{"formula": "Hf2Ni2Sn(100) slab", "sg": "P42/mnm, No. 136", "case": "14.0 Å film", "xc": "HSE", "work function [eV]": 3.79}
{"formula": "NbW2Mo(010) slab", "sg": "Immm, No. 71", "case": "6.7 Å film", "xc": "r²SCAN", "work function [eV]": 4.74}
{"formula": "Mg2Pd4Sn3(110) slab", "sg": "C2/m, No. 12", "case": "7.8 Å film", "xc": "r2SCAN+SOC", "work function [eV]": 3.90}
{"formula": "MnCuGa(10-10) slab", "sg": "P-62m, No. 189", "case": "20.1 Å film", "xc": "mBEEF", "work function [eV]": 4.47}